DFT results

Task: estimate the MS-B86bl result for BaMg4In8 (C2/m, No. 12).
Answer: density of states within about 0.4 eV of the Fermi level 0.392 states/eV per atom

Task: estimate the PBEsol+DMFT result for a Ti substitutional on Cd in wurtzite cadmium sulphide (P6_3mc, No. 186) (Ti doping level: 25%).
Answer: largest lasting moment of a d shell in the paramagnet 1.925 μB and largest instantaneous moment of a d shell 2.108 μB